PBEsol gives 8H-ZnS (-1% biaxial strain parallel to (0001)) a (0001) out-of-plane strain of 0.666 %.

r2SCAN gives GeSb2Se2Te2 [R-3m] (+3% biaxial strain in the (0001) plane) a (0001) out-of-plane strain of -3.202 %.

PBE+D3(BJ) predicts that GaIn3Se2S2 [R3m, rhombohedral] (+3% biaxial strain parallel to (0001)) has a (0001) out-of-plane strain of -2.224 %.

PBE predicts that Nb2ZrHf2N5 [R-3m, rhombohedral] (+1% biaxial strain parallel to (0001)) has a (0001) out-of-plane strain of -1.013 %.

PBEsol gives Si2SnGe [P31m] (-1% biaxial strain in the (0001) plane) a (0001) out-of-plane strain of 0.375 %.

r2SCAN gives PbGe4Se3Te2 [R3m, rhombohedral] (+1.2% biaxial strain parallel to (0001)) a (0001) out-of-plane strain of -1.466 %.

PBE gives TiMoN2 [P3m1] (-2% biaxial strain in the (0001) plane) a (0001) out-of-plane strain of 1.001 %.

PBE predicts that Cd2BaCSe [P3m1, trigonal] (+2% biaxial strain parallel to (0001)) has a (0001) out-of-plane strain of -1.387 %.

PBE+D3(BJ) gives MoWS3Te [P3m1, trigonal] (+3% biaxial strain parallel to (0001)) a (0001) out-of-plane strain of -1.044 %.

PBE gives Ga5As3Sb2 [R3m, rhombohedral] (+1% biaxial strain parallel to (0001)) a (0001) out-of-plane strain of -0.473 %.

PBE+D3(BJ) predicts that WMo3S3Se5 [P3m1] (+3% biaxial strain in the (0001) plane) has a (0001) out-of-plane strain of -1.089 %.

PBEsol gives Si2CGe [P3m1, trigonal] (-1% biaxial strain parallel to (0001)) a (0001) out-of-plane strain of 0.806 %.

PBE+D3(BJ) predicts that Pt3Se4S2 [R3, rhombohedral] (-2% biaxial strain parallel to (0001)) has a (0001) out-of-plane strain of 3.415 %.

PBE gives AlGaAsSb [R3m, rhombohedral] (-2% biaxial strain parallel to (0001)) a (0001) out-of-plane strain of 0.974 %.

PBEsol gives quartz-type BPO4 (+3% biaxial strain parallel to (0001)) a (0001) out-of-plane strain of -1.154 %.

PBEsol gives O3-RhNaO2 (-1.5% biaxial strain parallel to (0001)) a (0001) out-of-plane strain of 1.428 %.

PBEsol predicts that Co6MgGe6 [P6/mmm, hexagonal] (+3% biaxial strain parallel to (0001)) has a (0001) out-of-plane strain of -1.220 %.

PBE+D3(BJ) predicts that W2S3Se [P3m1] (-2.4% biaxial strain in the (0001) plane) has a (0001) out-of-plane strain of 0.827 %.

PBEsol predicts that AlHf5SiC3 [R3m, rhombohedral] (+2% biaxial strain parallel to (0001)) has a (0001) out-of-plane strain of -1.222 %.

PBE gives beta-Si3N4 [P63/m] (+0.75% biaxial strain in the (0001) plane) a (0001) out-of-plane strain of -0.289 %.

PBE gives YLa3O6 [P3m1, trigonal] (+0.5% biaxial strain parallel to (0001)) a (0001) out-of-plane strain of -0.553 %.

PBE+D3(BJ) gives Nb3WS7Se [P3m1, trigonal] (+1% biaxial strain parallel to (0001)) a (0001) out-of-plane strain of -0.319 %.

PBEsol gives AlGa5N6 [P3m1, trigonal] (-0.5% biaxial strain parallel to (0001)) a (0001) out-of-plane strain of 0.248 %.

PBE+D3(BJ) gives Sb2S3 [R-3m, rhombohedral] (+1.2% biaxial strain parallel to (0001)) a (0001) out-of-plane strain of -1.232 %.